r2SCAN+SOC gives the Ag(Ti) defect in C54 TiSi2 (1-in-12 replacement) an electronic DOS in a window of about ±0.4 eV centered on the Fermi energy of 0.340 states/eV per atom. GGA-PBEsol predicts that the In(Ge) defect in tetragonal MnGaGe (P4/nmm) (1-in-8 replacement) has an electronic DOS in a window of about ±0.4 eV centered on the Fermi energy of 0.548 states/eV per atom, a spin polarization around the Fermi energy of -30.30 % and a maximum local spin moment of 1.930 Bohr magnetons. LDA gives MgZn2-type CaCd2 an electronic DOS in a window of about ±0.4 eV centered on the Fermi energy of 0.511 states/eV per atom. r²SCAN predicts that the O(C) defect in hexagonal ZrTaAlC (P63mc) (doped with 5.56% oxygen) has an electronic DOS in a window of about ±0.4 eV centered on the Fermi energy of 0.320 states/eV per atom. r²SCAN gives the P(S) defect in rhombohedral V2CS (R-3m) (1-in-7 replacement) an electronic DOS in a window of about ±0.4 eV centered on the Fermi energy of 0.640 states/eV per atom. SG4 predicts that cubic TiRh3 (Pm-3m) has an electronic DOS in a window of about ±0.4 eV centered on the Fermi energy of 0.893 states/eV per atom. mBEEF gives Ti substituting for Si in Co3Si (P63/mmc) (1 in 6) an electronic DOS in a window of about ±0.4 eV centered on the Fermi energy of 0.869 states/eV per atom. LAK gives the Ti(Hf)^{0} defect in tetragonal HfTiGe (P4/nmm) (24 atoms per supercell) an electronic DOS in a window of about ±0.4 eV centered on the Fermi energy of 0.726 states/eV per atom.